Calculated properties

L21 TiAlRu<sub>2</sub>, V<sub>Al</sub>[0] center, 32-atom simulation cell | PBEsol (remark: doubtful) | density of states N(E) averaged over approximately E<sub>F</sub> ± 0.4 eV 0.830 states/eV per atom
TaZrTe<sub>4</sub> (space group P2/m) | vdW-DF-cx | density of states N(E) averaged over approximately E<sub>F</sub> ± 0.4 eV 0.508 states/eV per atom
HgMnO<sub>3</sub> (space group Pm-3m), Hg<sub>Mn</sub>[0] center, 40-atom simulation cell | PBE+U (remark: doubtful) | density of states N(E) averaged over approximately E<sub>F</sub> ± 0.4 eV 0.445 states/eV per atom | spin polarization near the Fermi level 32.10 %
CsRb<sub>3</sub>Au<sub>7</sub>Sn<sub>2</sub> (space group R3m) | PBEsol | density of states N(E) averaged over approximately E<sub>F</sub> ± 0.4 eV 0.257 states/eV per atom | formation energy referenced to the R-3m phases of Cs<sub>4</sub>Au<sub>7</sub>Sn<sub>2</sub> and Rb<sub>4</sub>Au<sub>7</sub>Sn<sub>2</sub> 1.366 meV atom⁻¹
Fe<sub>6</sub>SSe<sub>5</sub> (space group Pm) | LDA | density of states N(E) averaged over approximately E<sub>F</sub> ± 0.4 eV 0.758 states/eV per atom
W<sub>2</sub>Ta<sub>2</sub>S<sub>3</sub>Te<sub>3</sub>Se<sub>2</sub> (space group P3m1), Bi<sub>Ta</sub> center (6-fold site), 12.5% Bi-doped | vdW-DF-cx (remark: doubtful: the cells may differ in a second way, such as a distortion that only some of them made, so their differences needn't come from the stated change) | density of states N(E) averaged over approximately E<sub>F</sub> ± 0.4 eV 0.422 states/eV per atom
Ag9In2Sn (space group P2/m), Cu substituting for Ag (site 4 of 4), 1 in 18 | PBEsol | density of states N(E) averaged over approximately E<sub>F</sub> ± 0.4 eV 0.295 states/eV per atom
Ti<sub>8</sub>CN<sub>3</sub> (space group Cmmm) | LDA | density of states N(E) averaged over approximately E<sub>F</sub> ± 0.4 eV 0.540 states/eV per atom
ordered GaAs<sub>0.5</sub>Sb<sub>0.5</sub> (space group R3m), V<sub>Sb</sub>[0] center (site 1 of 2), 32-atom simulation cell | LDA | density of states N(E) averaged over approximately E<sub>F</sub> ± 0.4 eV 0.137 states/eV per atom
ordered W<sub>0.5</sub>Mo<sub>0.5</sub>Te<sub>2</sub> (space group Pmn2<sub>1</sub>) | revPBE | density of states N(E) averaged over approximately E<sub>F</sub> ± 0.4 eV 0.323 states/eV per atom
Ti8Si7Ge (space group C2/m), Ga substituting for Si (site 2 of 5), 1 in 14 | PBEsol | density of states N(E) averaged over approximately E<sub>F</sub> ± 0.4 eV 0.601 states/eV per atom
Ta<sub>3</sub>Al<sub>5</sub> (space group P4/mmm), Si<sub>Al</sub> center (next to 8 Al and 4 Ta), 20% Si-doped | r²SCAN | density of states N(E) averaged over approximately E<sub>F</sub> ± 0.4 eV 0.462 states/eV per atom
InLiO (space group P4/mmm) | PBE | density of states N(E) averaged over approximately E<sub>F</sub> ± 0.4 eV 0.163 states/eV per atom
ordered NiSe<sub>0.5</sub>S<sub>0.5</sub> (space group P3m1), P<sub>S</sub> center, 1 in every 9 substituted | PBEsol | density of states N(E) averaged over approximately E<sub>F</sub> ± 0.4 eV 0.673 states/eV per atom
WCrN2 (space group R3) | PBEsol | density of states N(E) averaged over approximately E<sub>F</sub> ± 0.4 eV 0.671 states/eV per atom
Heusler VCo<sub>2</sub>Sn, Bi<sub>Sn</sub> center, 1 in every 8 substituted | PBEsol | density of states N(E) averaged over approximately E<sub>F</sub> ± 0.4 eV 1.097 states/eV per atom | spin polarization near the Fermi level 24.99 % | net spin magnetisation per cell 24.52 μ_B | maximum spin magnetic moment on a single atom 1.048 μ_B
LiPd7 (space group Fm-3m) | optB88-vdW (remark: doubtful) | density of states N(E) averaged over approximately E<sub>F</sub> ± 0.4 eV 1.149 states/eV per atom
L12 PtCu<sub>3</sub>, Ir<sub>Pt</sub> center, 1 in every 8 substituted | optB86b-vdW | density of states N(E) averaged over approximately E<sub>F</sub> ± 0.4 eV 0.479 states/eV per atom
TiTaSi<sub>4</sub> (space group Amm2) | PBEsol | density of states N(E) averaged over approximately E<sub>F</sub> ± 0.4 eV 0.419 states/eV per atom
infinite-layer CaCuO<sub>2</sub>, Ca<sub>Cu</sub>[0] center, 32-atom simulation cell | PBE+U | density of states N(E) averaged over approximately E<sub>F</sub> ± 0.4 eV 0.158 states/eV per atom
Ti<sub>2</sub>TaCo<sub>9</sub> (space group P4/mmm) | PBEsol | density of states N(E) averaged over approximately E<sub>F</sub> ± 0.4 eV 1.244 states/eV per atom
LiLaSnP<sub>2</sub> (space group Pmmm), V<sub>P</sub>[0] center, 30-atom simulation cell | AM05 | density of states N(E) averaged over approximately E<sub>F</sub> ± 0.4 eV 0.355 states/eV per atom
TaPbS<sub>2</sub> (space group P6<sub>3</sub>/mmc) | r2SCAN+rVV10 (remark: doubtful) | density of states N(E) averaged over approximately E<sub>F</sub> ± 0.4 eV 0.318 states/eV per atom
C15 ZrV2 (space group Fd-3m) | LDA (remark: doubtful) | density of states N(E) averaged over approximately E<sub>F</sub> ± 0.4 eV 1.795 states/eV per atom
Nb<sub>5</sub>Se<sub>4</sub> (space group I4/m), V<sub>Nb</sub>[0] center (12-fold site), 27-atom simulation cell | LAK | density of states N(E) averaged over approximately E<sub>F</sub> ± 0.4 eV 0.525 states/eV per atom
LaNi<sub>2</sub>As<sub>2</sub> (space group Cmme), Co<sub>Ni</sub> center (4-fold site), 1 in every 12 substituted | PBEsol | density of states N(E) averaged over approximately E<sub>F</sub> ± 0.4 eV 0.506 states/eV per atom | spin polarization near the Fermi level -6.50 % | net spin magnetisation per cell 0.980 μ_B | maximum spin magnetic moment on a single atom 0.799 μ_B
Ti<sub>3</sub>HfCN<sub>3</sub> (space group R3m), Bi<sub>Hf</sub> center, 1 in every 4 substituted | r2SCAN+SOC | density of states N(E) averaged over approximately E<sub>F</sub> ± 0.4 eV 0.348 states/eV per atom
HfZr<sub>4</sub>C<sub>2</sub>N<sub>3</sub> (space group Cm) | PBEsol | density of states N(E) averaged over approximately E<sub>F</sub> ± 0.4 eV 0.248 states/eV per atom
PtPd<sub>5</sub>Si<sub>3</sub> (space group Amm2), V<sub>Pd</sub>[0] center (site 1 of 3), 36-atom simulation cell | r2SCAN+D3(BJ)+SOC | density of states N(E) averaged over approximately E<sub>F</sub> ± 0.4 eV 0.220 states/eV per atom
W2MoN3 (space group P-6m2), neutral C interstitial, 24-atom cell | MS2 | density of states N(E) averaged over approximately E<sub>F</sub> ± 0.4 eV 0.365 states/eV per atom
TaIrSi (space group Pnma) | PW91 | density of states N(E) averaged over approximately E<sub>F</sub> ± 0.4 eV 0.320 states/eV per atom
HfNbAlC (space group P-3m1) | WC | density of states N(E) averaged over approximately E<sub>F</sub> ± 0.4 eV 0.343 states/eV per atom